First-principles data

MoTa2VO8 (space group Cm)
functional: SevenNet-0 (machine-learned potential)
remark: doubtful: the cell and its end members may not have kept one structure
energy relative to the composition-weighted average of MoV3O8 and MoTa3O8 in their Cm forms: -112.9 meV per atom